DFT results

Calculations on monoclinic Al2SSe2 in C2/m with r2SCAN+D3(BJ) yield a ρ_calc of 3.599 g/cm3, a ⟨d_NN⟩ of 2.352 Å, a unit cell dimension a of 19.61 Å, a unit cell dimension b of 3.659 Å, a c-axis length of 6.276 Å and a conventional unit-cell parameter β of 90.52 degrees. Calculations on monoclinic YTlTeS in C2/m with DFT-PBEsol yield a ρ_calc of 6.610 g/cm3, a ⟨d_NN⟩ of 2.919 Å, a unit cell dimension a of 15.61 Å, a unit cell dimension b of 4.145 Å, a c-axis length of 7.100 Å and a conventional unit-cell parameter β of 97.68 degrees.